(010)-oriented SnGeTe₂ surface in Cm, d_slab = 4.3 Å / r2SCAN meta-GGA (remark: doubtful: it includes the strain energy of another functional's geometry) / surface formation energy 0.17 J/m²
rock-salt AgCl in Fm-3m, (001) surface, 8.4 Å film / MACE-MPA-0+D3(BJ) (machine-learned potential) / surface formation energy 0.37 J/m²
(110)-oriented MgAgAs-type LuAuSn surface, d_slab = 7.0 Å / r2SCAN+D3(BJ) (remark: doubtful: it includes the strain energy of another functional's geometry) / surface formation energy 1.59 J/m²
(11-20)-oriented Hg₂ZnS₂Se surface in P3m1, d_slab = 4.2 Å / r2SCAN+D3(BJ)-ATM (remark: doubtful: it includes the strain energy of another functional's geometry) / surface formation energy 0.27 J/m²
alpha-quartz SiO2 in P3121, (0001) surface, 5.5 Å film / non-SCC DFTB (tight binding) / surface formation energy 1.60 J/m²; vs experiment: SiO2 (quartz, P3121): mean surface energy 0.78 J/m² (powder)
(11-20)-oriented HgZnTe₂ surface in P3m1, d_slab = 9.0 Å / DFT (PBE) / surface formation energy 0.10 J/m²
CdSnO₃ (cadmium metastannate) in C2/m, (100) facet, d_slab = 11.6 Å / DFT (PBE) / surface formation energy 0.71 J/m²
InAlN2 in P3m1, (11-20) surface, 5.0 Å film / PET-MAD-S 1.6 (machine-learned potential) / surface formation energy 1.71 J/m²
(001)-oriented FeRu surface in Fd-3m, d_slab = 5.5 Å / r2SCAN+rVV10 (remark: not the ground state; doubtful: it includes the strain energy of another functional's geometry) / surface formation energy 2.95 J/m²
(100)-oriented Cd₃Hg₂Te₅ surface in I-4m2, d_slab = 4.6 Å / PBE+D4 (remark: doubtful: it includes the strain energy of another functional's geometry) / surface formation energy 0.29 J/m²
NbAs (niobium arsenide) in I4₁md, (110) facet, d_slab = 4.9 Å / MACE-MPA-0 (machine-learned potential) / surface formation energy 1.42 J/m²
(11-20)-oriented TaWN₂ surface in P3m1, d_slab = 4.5 Å / DFT-LDA / surface formation energy 1.76 J/m²
(11-20)-oriented GaAl₄As₅ surface in R3m, d_slab = 6.1 Å / DFT-LDA (remark: doubtful: it includes the strain energy of another functional's geometry) / surface formation energy 0.94 J/m²
(100)-oriented ZrTiSi₂ surface in Pmn2₁, d_slab = 7.5 Å / DFT (PBE) / surface formation energy 1.82 J/m²
(11-20)-oriented Cd₂AsCl surface in P3m1, d_slab = 6.7 Å / PET-MAD-S 1.6 (machine-learned potential) / surface formation energy 0.26 J/m²
AlB₂ (aluminum diboride) in P6/mmm, (11-20) facet, d_slab = 10.5 Å / DFT-LDA (remark: doubtful: it includes the strain energy of another functional's geometry) / surface formation energy 2.47 J/m²
PtInGa in F-43m, (110) surface, 4.4 Å film / DFT (PBEsol) / surface formation energy 0.97 J/m²
(10-10)-oriented Ca₂PbF₆ surface in P-3m1, d_slab = 10.4 Å / SevenNet-0 (machine-learned potential) / surface formation energy 0.57 J/m²
FeCu in P4/mmm, (110) surface, 3.5 Å film / DFT (PBE) / surface formation energy 2.10 J/m²
(100)-oriented SrCdGeTe₄ surface in P-42m, d_slab = 4.2 Å / PET-OMat-S+D3(BJ) (machine-learned potential) / surface formation energy 0.33 J/m²
Mn2SiGe in P21, (001) surface, 4.6 Å film / DFT (PBE) / surface formation energy 1.45 J/m²
khatyrkite (Al₂Cu), (101) facet, d_slab = 5.7 Å / PET-OMat-S (machine-learned potential) / surface formation energy 1.07 J/m²
CsNiCl3 in P63/mmc, (11-20) surface, 14.2 Å film / MACE-MPA-0+D3(BJ) (machine-learned potential) / surface formation energy 0.34 J/m²
(110)-oriented tetragonal silicon disulfide surface, d_slab = 8.0 Å / PBE+D3(BJ) (remark: doubtful: it includes the strain energy of another functional's geometry) / surface formation energy 0.75 J/m²
(110)-oriented YInN₂ surface in P4/mmm, d_slab = 9.5 Å / PET-OMat-S (machine-learned potential) / surface formation energy 0.78 J/m²
(010)-oriented In₂BrI surface in Amm2, d_slab = 11.6 Å / r2SCAN meta-GGA (remark: doubtful: it includes the strain energy of another functional's geometry) / surface formation energy 0.15 J/m²
Pt2Si3 in P63/mmc, (0001) surface, 6.0 Å film / DFT (PBE) (remark: doubtful: it includes the strain energy of another functional's geometry) / surface formation energy 1.17 J/m²
Na₃Bi (sodium bismuthide) in Fm-3m, (110) facet, d_slab = 8.1 Å / DFT (PBEsol) / surface formation energy 0.41 J/m²
(100)-oriented PdZnAl₄ surface in I422, d_slab = 9.3 Å / WC (remark: doubtful: it includes the strain energy of another functional's geometry) / surface formation energy 1.30 J/m²
(10-10)-oriented vanadium aluminum carbide MAX phase surface, d_slab = 12.6 Å / DFT-LDA (remark: doubtful: it includes the strain energy of another functional's geometry) / surface formation energy 3.53 J/m²
LaAgOS (lanthanum silver oxysulfide) in P4/nmm, (100) facet, d_slab = 8.1 Å / DFT (PBEsol) / surface formation energy 0.93 J/m²
(001)-oriented bcc gold surface, d_slab = 14.9 Å / PW91 (remark: doubtful: it includes the strain energy of another functional's geometry) / surface formation energy 1.01 J/m²; vs experiment: Au (Fm-3m): mean surface energy 1.37 J/m² (measurement temperature uncertain)